{"compound": "AuCu5", "system": "(001) film, about 13 Å thick ({111} on the underlying cubic axes), with Ni for the outermost Cu", "method": "WC", "density of states within about 0.2 eV of the Fermi level [states/eV per atom]": 1.010, "spin polarisation near the Fermi level [%]": -63.03, "largest spin moment on one atom [μB]": 0.601}
{"compound": "InVSe₄", "space_group": "No. 10", "method": "PBE+D3(BJ)", "mean spacing of the layers [Å]": 5.612}
{"compound": "In2AlGaN4", "space_group": "Pm", "method": "HSE06@PBE", "theoretical band gap [eV]": 2.15}
{"compound": "KCd₄P₃", "space_group": "No. 166", "system": "substitutional Ag impurity at the Cd site (Ag_Cd) (3-fold site), 6.25% Ag doping, -3% biaxial strain in the (0001) plane", "method": "GGA-PBEsol", "lattice constant a [Å]": 4.199, "lattice constant c [Å]": 35.96, "mean distance from the doped site to its 3 nearest neighbours [Å]": 2.412, "change in volume per atom [%]": 0.104}
{"compound": "L10 IrV", "space_group": "P4/mmm", "system": "(110) surface, 5.8 Å film", "method": "r²SCAN", "work function [eV]": 4.88}
{"compound": "Heusler TiCo₂Sn(110)", "system": "6.4 Å thick film", "method": "GGA-PBEsol", "theoretical band gap [eV]": 0.00}
{"compound": "Si2Se3S", "space_group": "Cm", "method": "PBE+D3(BJ)", "hole mass (harmonic mean over directions) [m_e]": 1.339, "energy of mixing from SiSe2 and SiS2 in the Ibam structure [meV/atom]": 3.635}
{"compound": "Zr₂PtSe₂S₄", "system": "two-dimensional crystal", "method": "GGA-PBE", "hole mass (harmonic mean over directions) [m_e]": 0.459, "energy of mixing from Zr3Se2S4 and Pt3Se2S4 as such sheets [meV/atom]": 77.01}
{"compound": "Pb3HgSeTe3", "space_group": "Amm2", "system": "(010) surface, 18.2 Å film", "method": "GGA-PBEsol", "electron affinity [eV]": 4.16}
{"compound": "Hf₂N₂O(001)", "space_group": "No. 15", "system": "4.8 Å thick film", "method": "GGA-PBEsol", "surface energy [J/m²]": 2.19}
{"compound": "Sr₃P₄", "space_group": "No. 9", "system": "substitutional Se impurity at the P site (Se_P) (8-fold site), sublattice concentration 1/16", "method": "GGA-PBEsol", "substitution energy [eV]": 0.17}
{"compound": "Co2IrNiSi4", "space_group": "Pm", "method": "GGA-PBEsol", "lattice constant a [Å]": 5.321, "lattice constant b [Å]": 3.070, "lattice constant c [Å]": 5.951, "density [g/cm³]": 8.220, "mean distance to the nearest neighbour [Å]": 2.282, "mean distance from Ir to its 10 nearest neighbours [Å]": 2.565}
{"compound": "PbFCl-type BaFI(100)", "system": "13.8 Å thick film", "method": "RPBE", "theoretical smallest direct gap [eV]": 3.620}
{"compound": "Sn₂GeSiO₈", "space_group": "No. 35", "system": "neutral vacant Sn site (Vac_Sn) (site 1 of 2), 24-atom supercell, referenced to the pure elements", "method": "SevenNet-0 (machine-learned potential)", "defect formation energy [eV]": 10.21}
{"compound": "GaAlNAs", "space_group": "No. 160", "system": "substitutional Sn impurity at the Al site (Sn_Al), sublattice concentration 1/7", "method": "PET-MAD-S 1.6 (machine-learned potential)", "substitution energy [eV]": 1.49}
{"compound": "tetragonal WSi₂(001)", "space_group": "No. 139", "system": "11.8 Å thick film", "method": "GGA-PBE", "mean distance to the nearest neighbour [Å]": 2.574, "distance between the film's outermost nuclei [Å]": 10.35, "shortest distance between two atoms [Å]": 2.546}
{"compound": "Tl₂O", "space_group": "No. 166", "system": "two-dimensional crystal, 1L nanosheet", "method": "rVV10", "cleavage energy [J/m²]": 0.42}
{"compound": "Si3Ge5", "space_group": "Cm", "method": "Tersoff (force field)", "energy of mixing from Si and Ge in the C2/m structure [meV/atom]": 0.541}
{"compound": "Mo₃IrO₈", "space_group": "No. 10", "method": "MS2", "net moment [μB per atom]": 0.42}
{"compound": "ordered PtTe₀.₅S₁.₅", "system": "two-dimensional crystal", "method": "HSE06@PBE", "electron affinity [eV]": 4.22}
{"compound": "Th(110)", "space_group": "No. 225", "system": "7.0 Å thick film", "method": "WC", "remark": "doubtful: it includes the strain energy of another functional's geometry", "surface energy [J/m²]": 1.39}
{"compound": "Sb₂Se₃", "system": "neutral vacant Se site (Vac_Se) (3-fold site) in a sheet, 35 atoms per supercell", "method": "HSE06@PBE", "remark": "doubtful", "ionization potential [eV]": 4.99}
{"compound": "zinc-blende AlSb", "method": "GGA-PBEsol", "remark": "doubtful", "static permittivity": 13.3, "experimental value": "static permittivity = 11.2"}
{"compound": "As2O3", "space_group": "P21/c", "system": "sheet, 1 layer", "method": "LDA", "theoretical band gap [eV]": 3.82, "experimental value": "bulk As2O3 (phase not stated): band gap = 4.0 eV (approximate value)"}
{"compound": "ordered In₀.₅Ga₀.₅Se", "space_group": "No. 156", "system": "two-dimensional crystal, N = 2 layers", "method": "LDA", "ionization potential [eV]": 5.81}
{"compound": "Mn₂CoNi(110)", "space_group": "No. 123", "system": "8.1 Å thick film", "method": "PW91", "work function [eV]": 4.40}
{"compound": "Cd₄Se₂STe", "space_group": "No. 6", "method": "GGA-PBEsol", "mean electron mass [electron masses]": 0.06}
{"compound": "IrPdSi₂", "space_group": "No. 31", "method": "PET-OMat-S (machine-learned potential)", "volume [Å³ per atom]": 14.8}
{"compound": "CeCoSn", "space_group": "No. 129", "method": "PET-OMat-S (machine-learned potential)", "bulk modulus [GPa]": 71}
{"compound": "wurtzite ZnS(101̄0)", "space_group": "No. 186", "system": "13.0 Å thick film", "method": "HSE", "ionization potential [eV]": 6.56, "experimental value": "ZnS (phase not stated): ionisation energy = 7.5 eV (photothreshold)"}
{"compound": "Ga4C", "space_group": "R-3m", "system": "neutral Ga vacancy (4-fold site), 30-atom cell", "method": "r²SCAN", "density of states within about 0.4 eV of the Fermi level [states/eV per atom]": 0.259}
{"compound": "rutile-type IrO₂", "system": "substitutional Cr impurity at the Ir site (Cr_Ir), sublattice concentration 1/8", "method": "GGA-PBE", "density of states within about 0.4 eV of the Fermi level [states/eV per atom]": 0.441, "spin polarisation near the Fermi level [%]": 7.57, "net spin moment of the cell [μB]": 1.524, "largest spin moment on one atom [μB]": 2.495}